Simulation summary

When the reaction MoOF4 → MoOF3* + F* on amorphous Ta2O5 with 4.7 OH per 100 Å² of surface (1.27 nm² cell, gas at 10 Pa) is calculated with transition-state theory on r2SCAN+rVV10 (remark: this method missed its lab check on sticking probabilities; includes a surface proton's move; one patch of a glass that a learned potential made; the product can fall back, so it assumes a further step that takes 1 s; the slab has a lower form; with estimated vibrations), the log10 of the net rate per site in s⁻¹ at 150 °C, ignoring competing reactions is -4.8, the log10 of the net rate per site in s⁻¹ at 250 °C, ignoring competing reactions is -3.7, the log10 of the net rate per site in s⁻¹ at 350 °C, ignoring competing reactions is -3.5 and the log10 of the net rate per site in s⁻¹ at 450 °C, ignoring competing reactions is -4.7.
When the aqueous half-reaction [MoO3Cl]⁻ + 2 H2O + H⁺ + e⁻ ⇌ [MoOCl(OH)3(H2O)]⁻ is calculated with LC-ωPBE-D3(BJ)/SMD//B3LYP-D4 with no outer waters (remark: the same calculation in ωB97M-V/SMD missed its lab check; the method's mean absolute error on like measurements is 0.44 V), the standard reduction potential on the SHE scale is 0.09 V.
When a two-atom system of uncharged N and Si in free space (lowest electronic state found, relative to the separate atoms) is calculated with scalar-relativistic r2SCAN (remark: not checked against measurements), the pair interaction energy at an interatomic distance of 0.9 Å is 37.93 eV, the pair interaction energy at an interatomic distance of 1 Å is 20.06 eV, the pair interaction energy at an interatomic distance of 1.1 Å is 8.795 eV, the pair interaction energy at an interatomic distance of 1.2 Å is 2.042 eV, the pair interaction energy at an interatomic distance of 1.3 Å is -1.772 eV and the pair interaction energy at an interatomic distance of 1.4 Å is -3.718 eV.
When a C atom (bonded to H, 2 C and Zn; one of 2 alike) of gaseous diisopropylzinc (Zn(iPr)2) (isolated molecule) is calculated with RPBE ΔSCF on r2SCAN+rVV10 geometries (remark: its lab check passed, but lacked some of these elements), the C 1s BE (vs. E_vac, one-point calibration to experiment) is 289.41 eV and the C 1s core-level shift with respect to C bound to 4 H atoms in gaseous CH4 is -1.43 eV.
When the reaction Al(CH3)3F* → Al(CH3)2F* + CH3* on Mo(111) is calculated with optB88-vdW//rev-vdW-DF2 (remark: the same calculation in rev-vdW-DF2 missed its lab check; no saddle, as the path falls straight to the products), the proposed-path barrier height above the adsorbed initial state is 0.20 eV.
When an O atom (bonded to 2 Ge of the surface) of reacted N2O (split into N2 (with no bond to the surface) and O (on Ge)) on unpassivated germanium (100) in the p(2×2) tilted-dimer structure (coverage 0.78 per nm²) is calculated with PBEsol ΔSCF on r2SCAN+rVV10 geometries (remark: not checked against measurements; other products may be lower), the ΔE_B(O 1s) relative to N-bonded O in N2O gas is -6.95 eV.
We ran LAK on r2SCAN geometries on an In atom (bonded to 6 O; 2.68 Å from the defect) at an O vacancy holding one H (charge +1; as H on metal; the missing O was bonded to 2 In and 2 Zn; nearest metals Zn at 1.8 Å, Zn at 1.8 Å, In at 2.6 Å, In at 2.7 Å and Ga at 2.8 Å) in InGaZnO4 (amorphous, quench rate = 270 K/ps) (remark: such values missed their lab check, which had only other elements; a learned potential made the glass) and found that its ¹¹⁵In nuclear quadrupole coupling constant (C_Q) is 327 MHz.
When the reaction [C4H10O3P]* + Ru(tmm)(CO)3 → [C4H10O3P]Ru(tmm)(CO)2* + CO (Ru(tmm)(CO)3 = tricarbonyl(trimethylenemethane)ruthenium) at a full inhibitor layer of butylphosphonic acid (bound by BuPO3H2 + OH* → PC4H10O3* + H2O; 1.4 per nm²), less one molecule per cell, on amorphous WO3 with 4.1 OH per nm² (a model of tungsten's native oxide) (1.46 nm² cell, gas at 10 Pa) is calculated with transition-state theory on HSE06-D3(BJ)//r2SCAN+rVV10 (remark: not checked against measurements; an unconfirmed saddle; one patch of a glass that a learned potential made; with estimated vibrations), the log10 of the net rate per site in s⁻¹ at 150 °C, ignoring competing reactions is -18.8, the log10 of the net rate per site in s⁻¹ at 250 °C, ignoring competing reactions is -15.3 and the log10 of the net rate per site in s⁻¹ at 350 °C, ignoring competing reactions is -12.9.
We ran PBE0-D3(BJ) on the gas-phase reaction SiPh(OMe)3 → SiHPh(OMe)2 + HCHO (remark: not checked against measurements) and found that its ΔH(298 K) of reaction is 210.6 kJ/mol and its entropy of reaction at 298 K and 1 bar is 161 J/(mol K).
When La2Zn5Sn (#63) (r2SCAN structure, axes a < c < b) is calculated with DFT (PBEsol), the average Fermi velocity is 3.80 ×10⁵ m/s.
We ran r2SCAN+rVV10 on wurtzite GaN with 50% Sc on the cation sublattice ((0001) film at +3% biaxial strain, one quasi-random Ga24Sc24N48 cell) and found that its mean in-plane Born effective charge of Ga (plane normal to c) is 2.81 e, its average Born effective charge of Ga, ∥ c is 2.97 e, its mean in-plane Born effective charge of Sc (plane normal to c) is 3.07 e, its average Born effective charge of Sc, ∥ c is 3.53 e, its mean in-plane Born effective charge of N (plane normal to c) is -2.94 e and its average Born effective charge of N, ∥ c is -3.25 e.
When the reaction Si2H6(g) + H* → Si2H5* + H2(g) (exchange with a surface group; the molecule's Si atom gives one of its own H atoms to the leaving group, and takes the surface's) at a surface Si atom that is rebonded to a step on hydrogen-terminated Si(001)-2×1 surface with SB steps in the rebonded configuration (4.73 nm² cell) is calculated with transition-state theory on HSE06-D3(BJ)//r2SCAN+rVV10 (remark: not checked against measurements), the log10 of the gas-surface reaction rate in s⁻¹ per free site at a reactant gas pressure of 1 Torr and 400 °C is -8.8, the log10 of the gas-surface reaction rate in s⁻¹ per free site at a reactant gas pressure of 1 Torr and 600 °C is -5.8, the log10 of the gas-surface reaction rate in s⁻¹ per free site at a reactant gas pressure of 1 Torr and 800 °C is -4.0, the log10 of the gas-surface reaction rate in s⁻¹ per free site at a reactant gas pressure of 1 Torr and 1000 °C is -2.6, the base-10 logarithm of the rate constant (s⁻¹) at 400 °C, with the adsorbed state as the initial state is -2.2 and the base-10 logarithm of the rate constant (s⁻¹) at 600 °C, with the adsorbed state as the initial state is 1.5.
When off-center Cl on the Mo site in Al5Mo (#167) is calculated with RPBE (remark: not checked against measurements), the formation energy relative to the most stable Cl site in the extreme Al-rich limit, where a native defect has zero formation energy is 0.00 eV, the formation energy relative to the most stable Cl site in the extreme Mo-rich limit, where a native defect has zero formation energy is 1.95 eV and the ΔE_f relative to the most stable Cl site (midpoint chemical potentials) is 0.47 eV.
We ran DFT (r2SCAN) on GaAs (#216) (in shear on (001) along [100], other stresses relaxed) and found that its strain along the plane normal under 1.4% shear is 0.0 %, its strain along the plane normal under 3.5% shear is 0.1 %, its strain along the plane normal under 7% shear is 0.5 %, its strain along the plane normal under 10.5% shear is 1.1 %, its strain along the plane normal under 14% shear is 1.9 % and its strain along the plane normal under 17.5% shear is 2.9 %.
When [Ga(H2O)6]³⁺(aq) + C2H8N2(aq) ⇌ [Ga(C2H8N2)(H2O)4]³⁺(aq) + 2 H2O (ligand, in any protonation state: ethylenediamine) is calculated with r2SCAN-D4/SMD//B3LYP-D4 with no outer waters (remark: the same calculation in ωB97M-V/SMD missed its lab check; the method's mean absolute error on like measurements is 8.8 log units), the log10 of the stability constant at 25 °C is 17.8.
When the bimolecular gas-phase exchange B(CH3)3 + Zn(C2H5)2 → B(CH2CH3)(CH3)2 + Zn(C2H5)(CH3) is calculated with transition-state theory with Eckart tunneling on PBE0-D3(BJ)//ωB97X-D3(BJ) (remark: not checked against measurements), the log10 k at 100 °C (high-pressure limit, k in cm³ molecule⁻¹ s⁻¹) is -18.4, the log10 k at 200 °C (high-pressure limit, k in cm³ molecule⁻¹ s⁻¹) is -17.9, the log10 k at 300 °C (high-pressure limit, k in cm³ molecule⁻¹ s⁻¹) is -17.5 and the log10 k at 400 °C (high-pressure limit, k in cm³ molecule⁻¹ s⁻¹) is -17.1.